Computed values

Within rSCAN, monoclinic Li2RbCsBrCl3 (Cm) (remark: doubtful: it includes the strain energy of another functional's geometry) is found to have a heat of formation of -2.08 eV atom⁻¹.